rev-vdW-DF2 run on Ti(NH2)(HI) adsorbed on the N/Ti-terminated TiN(100) surface (remark: some starts fell apart, so it may be short-lived) finished: d_min(Ti–N), adsorbate Ti to surface N = 1.90 Å, nearest-neighbour distance from adsorbate Ti to surface Ti = 2.84 Å, d_min(I–Ti), adsorbate I to surface Ti = 3.31 Å, d_min(N–Ti), adsorbate N to surface Ti = 2.22 Å, titanium–iodine bond length in the adsorbate = 2.70 Å, iodine–hydrogen bond length in the adsorbate = 1.85 Å